Computed values

Y₄Pd₃Au (Pmm2) | r2SCAN | second-order elastic constant C11 108 GPa | second-order elastic constant C12 73.8 GPa | second-order elastic constant C13 64.3 GPa | second-order elastic constant C22 124 GPa | second-order elastic constant C23 84.1 GPa | second-order elastic constant C33 134 GPa